Simulation summary

Task: estimate the HSE06 hybrid DFT result for RbRuO3 (space group R-3m).
Answer: electronic density of states near the Fermi level (within about 0.4 eV) 0.298 states/eV per atom

Q: What does HSE06 hybrid DFT give for CaLaIn4 (space group Imm2) (-3% uniaxial strain along [100], other dimensions held)?
A: The theoretical electronic band gap is 0.00 eV.

Task: estimate the HSE06 hybrid DFT result for Sn5S3Se2 (space group Immm) (remark: doubtful: it includes the strain energy of another functional's geometry).
Answer: ΔEf -0.36 eV per atom

Task: estimate the DFT (PBEsol) result for Nb2CuCS2 (space group P3m1) (at 7.5 GPa).
Answer: min. optical phonon freq. at Γ (imag. as negative) 103.2 cm-1

Q: What does rVV10 give for TiSn3S3Se5 (space group P3m1, No. 156) (+0.8% uniaxial strain along [1-100])?
A: The cell volume per atom is 24.9 Å³/atom.

Q: What does r2SCAN meta-GGA give for HfRh2Pt (space group P4/mmm, No. 123) (on the lattice of HfRh2Ni)?
A: The electronic density of states near the Fermi level (within about 0.2 eV) is 0.532 states/eV per atom and the Fermi velocity averaged over the Fermi surface is 5.559 10⁵ m/s.

Task: estimate the DFT (PBEsol) result for Be2Zn3S4Se (space group I-4m2, No. 119).
Answer: min. optical phonon freq. at Γ (imag. as negative) 71.99 cm-1, ε∞ (isotropic average) 5.967, isotropically averaged refractive index n(λ → ∞) 2.443 and birefringence (ne − no) 0.017

Q: What does PBEsol+D3(BJ) give for Na4H2O2BrCl (space group Pm)?
A: The theoretical electronic band gap is 3.67 eV.